Simulation summary

We ran HSE06@PBE on Rb2KTaO8 (I-42m) and found that its computed Eg is 5.6 eV.
We ran HSE06+D3(BJ) on an isolated sheet of Au2AlGaSe2Te2 and found that its computed Eg is 0.7 eV.